Task: estimate the rev-vdW-DF2 result for the reaction Ru(Cp)* + O* → Ru(cyclo[CCHCHCHCH])* + OH* on Ru(10-15) (remark: the barrier may be far too high, as the path may not begin at the reactant's lowest pose).
Answer: TS C···H distance (bond cleavage) 1.42 Å, hydrogen-oxygen distance in the activated complex (bond being formed) 1.20 Å, abs(ν_imag) at the TS, rigid slab 1375 cm^-1, net Bader charge of the adsorbate at the transition state -0.73 e and ΔE_ZPE‡ for the forward reaction -0.12 eV

Task: estimate the rev-vdW-DF2 result for the HCO* → CO* + H* step on the Si-terminated PtSi(011) slab (axes b < a < c).
Answer: TS C···H distance (bond cleavage) 1.66 Å, abs(ν_imag) at the TS, rigid slab 785 cm^-1, net Bader charge of the adsorbate at the transition state -0.80 e and ΔE_ZPE‡ for the forward reaction -0.18 eV

Task: estimate the rev-vdW-DF2 result for *CH3NH2 → *CH2NH2 + *H over Cu(111).
Answer: TS C···H distance (bond cleavage) 2.12 Å, abs(ν_imag) at the TS, rigid slab 91 cm^-1, net Bader charge of the adsorbate at the transition state 0.13 e and ΔE_ZPE‡ for the forward reaction -0.21 eV

Task: estimate the rev-vdW-DF2 result for the reaction CHCHCHCHCC* + O* → CHCCHCHCC* + OH* on Mo(110) (remark: a lower path, on which other bonds change too, may exist).
Answer: TS C···H distance (bond cleavage) 1.46 Å, hydrogen-oxygen distance in the activated complex (bond being formed) 1.28 Å, abs(ν_imag) at the TS, rigid slab 1461 cm^-1, net Bader charge of the adsorbate at the transition state -3.16 e and ΔE_ZPE‡ for the forward reaction -0.11 eV

Q: What does rev-vdW-DF2 give for the reaction RhCp(CO)2* → Rh(cyclo[CCHCHCHCH])(CO)2* + H* on Rh(211) (remark: the barrier may be too low, as DFT didn't follow the whole path; it probably has a faster way to split)?
A: The TS C···H distance (bond cleavage) is 1.79 Å, the abs(ν_imag) at the TS, rigid slab is 451 cm^-1, the net Bader charge of the adsorbate at the transition state is -0.45 e and the ΔE_ZPE‡ for the forward reaction is -0.11 eV.

Task: estimate the rev-vdW-DF2 result for the reaction CNC(CH3)NC* + O* → CNC(CH2)NC* + OH* on Co(0001).
Answer: TS C···H distance (bond cleavage) 1.50 Å, hydrogen-oxygen distance in the activated complex (bond being formed) 1.18 Å, abs(ν_imag) at the TS, rigid slab 1313 cm^-1, net Bader charge of the adsorbate at the transition state -1.81 e and ΔE_ZPE‡ for the forward reaction -0.15 eV

Task: estimate the rev-vdW-DF2 result for CH3CH2CH2C* → CH3CH2CHC* + H* on the Sc/Si-terminated ScSi(010) surface (lattice constants c < a < b) (remark: the program warned about an electronic state).
Answer: TS C···H distance (bond cleavage) 1.90 Å, abs(ν_imag) at the TS, rigid slab 574 cm^-1, net Bader charge of the adsorbate at the transition state -1.88 e and ΔE_ZPE‡ for the forward reaction -0.17 eV

Task: estimate the rev-vdW-DF2 result for *CH3C(C)OH → *CH2C(C)OH + *H over Ir(211).
Answer: TS C···H distance (bond cleavage) 1.41 Å, abs(ν_imag) at the TS, rigid slab 702 cm^-1, net Bader charge of the adsorbate at the transition state -0.28 e and ΔE_ZPE‡ for the forward reaction -0.15 eV

Q: What does rev-vdW-DF2 give for the conversion of adsorbed CCHCHCO and adsorbed oxygen into adsorbed CCCHCO and adsorbed OH on W(110) (remark: the barrier may be too low, as DFT didn't follow the whole path)?
A: The TS C···H distance (bond cleavage) is 2.03 Å, the hydrogen-oxygen distance in the activated complex (bond being formed) is 1.02 Å, the abs(ν_imag) at the TS, rigid slab is 115 cm^-1, the net Bader charge of the adsorbate at the transition state is -2.90 e and the ΔE_ZPE‡ for the forward reaction is -0.10 eV.

Task: estimate the rev-vdW-DF2 result for the step c-[CH2CH2CHCHCH](ad) → CpH(ad) + H(ad) on the (111) facet of Ni.
Answer: TS C···H distance (bond cleavage) 1.42 Å, abs(ν_imag) at the TS, rigid slab 700 cm^-1, net Bader charge of the adsorbate at the transition state -0.28 e and ΔE_ZPE‡ for the forward reaction -0.13 eV

Q: What does rev-vdW-DF2 give for H loss from CH3N* to give CH2N* and H* on the Si-terminated (210) facet of HfSi (axis convention b < c < a)?
A: The TS C···H distance (bond cleavage) is 1.73 Å, the abs(ν_imag) at the TS, rigid slab is 969 cm^-1, the net Bader charge of the adsorbate at the transition state is -1.63 e and the ΔE_ZPE‡ for the forward reaction is -0.16 eV.

Task: estimate the rev-vdW-DF2 result for CH2* → CH* + H* on C49 TiSi2(021) (Si-terminated, a < c < b setting).
Answer: TS C···H distance (bond cleavage) 1.64 Å, abs(ν_imag) at the TS, rigid slab 926 cm^-1, net Bader charge of the adsorbate at the transition state -1.56 e and ΔE_ZPE‡ for the forward reaction -0.14 eV

Task: estimate the rev-vdW-DF2 result for the reaction CH2CH* → CH2C* + H* on Co/Si-terminated CoSi(100).
Answer: TS C···H distance (bond cleavage) 1.71 Å, abs(ν_imag) at the TS, rigid slab 641 cm^-1, net Bader charge of the adsorbate at the transition state -1.13 e and ΔE_ZPE‡ for the forward reaction -0.15 eV

Q: What does rev-vdW-DF2 give for the reaction Ni(Me-amd)* → Ni(CH3NC(CH3)NCH2)* + H* on Al/Ni-terminated NiAl(110) (Me-amd: N,N'-dimethylacetamidinate)?
A: The TS C···H distance (bond cleavage) is 1.58 Å, the abs(ν_imag) at the TS, rigid slab is 956 cm^-1, the net Bader charge of the adsorbate at the transition state is -1.26 e and the ΔE_ZPE‡ for the forward reaction is -0.18 eV.

Task: estimate the rev-vdW-DF2 result for cyclo[C(CHCH3)CHCHCHCH]* → cyclo[C(CHCH2)CHCHCHCH]* + H* on Si-terminated IrSi(011) (b < a < c).
Answer: TS C···H distance (bond cleavage) 1.41 Å, abs(ν_imag) at the TS, rigid slab 726 cm^-1, net Bader charge of the adsorbate at the transition state -1.00 e and ΔE_ZPE‡ for the forward reaction -0.20 eV

Task: estimate the rev-vdW-DF2 result for the reaction CH2CHCHC* → CHCHCHC* + H* on Si-terminated CoSi2(111).
Answer: TS C···H distance (bond cleavage) 1.55 Å, abs(ν_imag) at the TS, rigid slab 892 cm^-1, net Bader charge of the adsorbate at the transition state -1.66 e and ΔE_ZPE‡ for the forward reaction -0.15 eV

Q: What does rev-vdW-DF2 give for the reaction CpH* → (Cp)* + H* on Si-terminated hexagonal MoSi2(10-11)?
A: The TS C···H distance (bond cleavage) is 1.67 Å, the abs(ν_imag) at the TS, rigid slab is 759 cm^-1, the net Bader charge of the adsorbate at the transition state is -1.07 e and the ΔE_ZPE‡ for the forward reaction is -0.20 eV.

Q: What does rev-vdW-DF2 give for the reaction CH* → C* + H* on Al-terminated Al3Ti(110)?
A: The TS C···H distance (bond cleavage) is 1.82 Å, the abs(ν_imag) at the TS, rigid slab is 729 cm^-1, the net Bader charge of the adsorbate at the transition state is -2.51 e and the ΔE_ZPE‡ for the forward reaction is -0.15 eV.

Q: What does rev-vdW-DF2 give for H elimination from adsorbed cyclo[CH2CH2CH2CH2CH2CH] to adsorbed cyclo[CH2CH2CH2CH2CHCH] plus adsorbed H on the Si-terminated Mo3Si(110) surface?
A: The TS C···H distance (bond cleavage) is 1.78 Å, the abs(ν_imag) at the TS, rigid slab is 844 cm^-1, the net Bader charge of the adsorbate at the transition state is -0.89 e and the ΔE_ZPE‡ for the forward reaction is -0.17 eV.

Q: What does rev-vdW-DF2 give for the reaction CH3CNC(CH2)CH2* → CH2C(CH2)NCCH2* + H* on Al-terminated θ-CuAl2(001) (remark: the surface itself rearranges)?
A: The TS C···H distance (bond cleavage) is 1.56 Å, the abs(ν_imag) at the TS, rigid slab is 1018 cm^-1, the net Bader charge of the adsorbate at the transition state is -2.79 e and the ΔE_ZPE‡ for the forward reaction is -0.16 eV.

Q: What does rev-vdW-DF2 give for cleavage of hydrogen from surface-bound CH2CHCH, with CHCHCH and H both staying adsorbed, on NiSi2(111) terminated by silicon?
A: The TS C···H distance (bond cleavage) is 1.72 Å, the abs(ν_imag) at the TS, rigid slab is 593 cm^-1, the net Bader charge of the adsorbate at the transition state is -1.75 e and the ΔE_ZPE‡ for the forward reaction is -0.17 eV.

Task: estimate the rev-vdW-DF2 result for CH3CNCH* dissociation to CH2CNCH* + H* on the IrAl(110) surface exposing both Al and Ir.
Answer: TS C···H distance (bond cleavage) 1.50 Å, abs(ν_imag) at the TS, rigid slab 801 cm^-1, net Bader charge of the adsorbate at the transition state -0.62 e and ΔE_ZPE‡ for the forward reaction -0.14 eV

Task: estimate the rev-vdW-DF2 result for cleavage of hydrogen from surface-bound CHCHC, with CHCC and H both staying adsorbed, on Al3Ta(110) terminated by aluminum.
Answer: TS C···H distance (bond cleavage) 1.17 Å, abs(ν_imag) at the TS, rigid slab 805 cm^-1, net Bader charge of the adsorbate at the transition state -2.96 e and ΔE_ZPE‡ for the forward reaction -0.11 eV

Task: estimate the rev-vdW-DF2 result for the reaction cyclo[CH2CH2CH2CH2CH2]* → cyclo[CH2CH2CH2CH2CH]* + H* on Si-terminated ZrSi2(021) (axes c < a < b) (remark: the barrier may be too low, as DFT didn't follow the whole path).
Answer: TS C···H distance (bond cleavage) 1.80 Å, abs(ν_imag) at the TS, rigid slab 142 cm^-1, net Bader charge of the adsorbate at the transition state -0.85 e and ΔE_ZPE‡ for the forward reaction -0.14 eV